First-principles data

With PBE0-D3(BJ)/SMD//B3LYP-D4, we obtain for the hydrolysis of the Si–Br bond in Si(SiH3)3–Br (a cluster model of halogen-etched silicon) in aqueous solution (neat H₂O, associative path, 4 added explicit H₂O) (remark: this method missed its lab check; in ωB97M-V/SMD it lies below a neighboring minimum, so is no barrier from that side) a G(TS2) − G(separated reactants) for Si–Br bond breaking with H transfer at 25 °C of 13.2 kJ/mol.